Formula  Space group  Functional  Remark  Result  lab value
MnSiB  P2₁/m  r2SCAN  -  sunlight absorbed by an opaque piece 52 %; daylight through a 10 nm film 18 %; width of hyperbolic range 0.00 eV; mean interband ε2 from 800 to 2500 nm 15  -
HfK₂Cl₂F₄  C2/m  r2SCAN  -  mean Bader charge (K) 0.90 e; mean Bader charge (Hf) 2.79 e; mean Bader charge (Cl) -0.74 e; mean Bader charge (F) -0.78 e  -
Pt₄MgSr₂Sb₃  P4̄m2  r2SCAN  -  absorption of a small sphere in water (400 to 700 nm) 23 μm²/μm³; absorption of a small sphere in water (700 to 1350 nm) 8.5 μm²/μm³  -
AuRu₂Zr₃  P4/mmm  r2SCAN  -  elastic constant (C11) 280 GPa; elastic constant (C12) 99.5 GPa; elastic constant (C13) 139 GPa; elastic constant (C33) 224 GPa; elastic constant (C44) 54.9 GPa; elastic constant (C66) 47.2 GPa  -
TiPtCu  Cmcm  r2SCAN  -  permittivity at 633 nm (ε1) 9.2; permittivity at 633 nm (ε2) 24  -
Np₂MnTl₂Se₆  C2/m  r2SCAN+rVV10  -  sizes of spin moments (with spin-orbit coupling, Mn) 4.41 μB; sizes of spin moments (with spin-orbit coupling, Np) 2.90 μB  -
IrFe₂V  P4/mmm  r2SCAN  -  log moment slope with log volume 1.39; hydrostatic bulk modulus 193 GPa  -
Ga₃Bi₅Cl₁₂  R3̄c  r2SCAN+rVV10  -  bulk modulus 20 GPa  -
Zn₂Mg₂Y₃  C2/m  r2SCAN  -  shear modulus 26.5 GPa; Young's modulus 67.8 GPa; Poisson ratio 0.28; density 4.41 g/cm³; hydrostatic bulk modulus 51.3 GPa; universal anisotropy index 0.96  -
CrSc₂Tl₃S₆  C2/m  r2SCAN  -  volume 22.4 Å³ per atom  -
ZnCu₂O₄  P3m1  HSE06  -  theoretical band gap 0.13 eV  -
Co₈FeZr₃  R3m  r2SCAN  -  magnetisation 0.92 T; spin polarisation at Fermi level -22 %  -
Li₃MnSiO₇C  P2₁/m  r2SCAN+U shifted to the HSE06 gap  -  onset of direct absorption at 1 per μm 3.57 eV; theoretical onset above band gap 0.04 eV; onset of direct absorption at 10 per μm 4.69 eV; direct absorption at 589 nm 0.00 per μm; efficiency of an ideal solar cell 0.5 μm thick by direct absorption 0.6 %  -
V6FeCo  Pm-3  r2SCAN  -  log moment slope with log volume 6.78; hydrostatic bulk modulus 204 GPa  -
Ir₂La₂AsPO₂  P4mm  r2SCAN  -  mean Bader charge (La) 1.99 e; mean Bader charge (Ir) -0.44 e; mean Bader charge (As) -0.20 e; mean Bader charge (P) -0.23 e; mean Bader charge (O) -1.34 e  -
VCrRbS₃  P2₁/m  r2SCAN  -  mean spins with what they induce (Cr) 3.26 μB; mean spins with what they induce (V) 1.57 μB  -
IrNiFe₄Si₂  P4̄m2  r2SCAN  metallic, and in good metals electrons carry most of the heat  bulk over shear modulus 2.53; longitudinal sound speed 6.05 km/s; transverse sound speed 3.08 km/s; mean sound speed 3.45 km/s; Debye temperature 453 K; minimum lattice thermal conductivity 1.3 W/(m K)  -
monoclinic CaGe₂O₅  -  r2SCAN + spin-orbit coupling  -  r2SCAN gap with the coupling 3.47 eV  -
Ru₄TiZr₃  Pmmm  r2SCAN  -  mean interband ε2 from 800 to 2500 nm 28  -
In₅Mg₄Ca  P4/mmm  r2SCAN  -  interband ε2 (3 eV) 12; interband ε2 (5 eV) 1.4  -
CsNaThF6  P-3  r2SCAN shifted to the HSE06 gap  -  refractive index at 589 nm (across c) 1.51; refractive index at 589 nm (along c) 1.52  -
PbRb₄O₃  Pbca  r2SCAN  -  energy above hull 0.0 meV/atom; cohesive energy 3.10 eV/atom; density 4.95 g/cm³; formation energy with spin-orbit coupling -1.288 eV/atom  -
orthopyroxene zinc metasilicate  -  r2SCAN shifted to the HSE06 gap  -  refractive index at 589 nm (along a) 1.73; refractive index at 589 nm (along b) 1.70; refractive index at 589 nm (along c) 1.70  ZnSiO3 (amorphous): refractive index = 1.65 (at 589 nm)
C18H12N6  P-1  r2SCAN+rVV10  -  theoretical least direct gap 2.97 eV  -
Cu₂Rh₅La₂Sb  P4/mbm  r2SCAN  -  absorption of a small sphere in water (400 to 700 nm) 14 μm²/μm³; absorption of a small sphere in water (700 to 1350 nm) 5.3 μm²/μm³  -
CuPtRhSc  F4̄3m  r2SCAN  -  interband ε2 (0.5 eV) 8.7; interband ε2 (0.75 eV) 41; interband ε2 (1 eV) 52; interband ε2 (1.25 eV) 37; interband ε2 (1.5 eV) 30; interband ε2 (2 eV) 26  -
AlPdRhSc  F4̄3m  r2SCAN  -  unscreened plasma energy of free electrons 5.61 eV; lowest plasmon 13.76 eV; plasmonic quality −ε1/ε2 at 633 nm 0.44; sunlight absorbed by an opaque piece 43 %; daylight through a 10 nm film 46 %; mean interband ε2 from 800 to 2500 nm 18  -
Ta2NiAs  P21/m  r2SCAN  -  bulk modulus 225 GPa  -
Ga₁₀Ru₃Yb₂  P4/mbm  r2SCAN  -  plasma frequency 1.44 eV; rms Fermi velocity 1.38 ×10⁵ m/s; resistivity times mean free path 38.1 ×10⁻¹⁶ Ω m²; lowest plasma frequency 1.36 eV; highest plasma frequency 1.48 eV; resistivity times mean free path along best axis 35.6 ×10⁻¹⁶ Ω m²  -
C19H18N2  P-1  r2SCAN+rVV10  -  electron mass (at 11° from [11−1]) 9.6 m_e; electron mass (at 24° from the normal to the bc plane) 46 m_e  -
V6PdSn  Pm-3  r2SCAN  -  unscreened plasma energy of free electrons 1.80 eV; lowest plasmon 17.18 eV; plasmonic quality −ε1/ε2 at 633 nm 0.00; sunlight absorbed by an opaque piece 38 %; daylight through a 10 nm film 16 %; mean interband ε2 from 800 to 2500 nm 53  -
Rh₂HfLa  Cmcm  r2SCAN  -  theoretical band gap with spin-orbit coupling 0.00 eV  -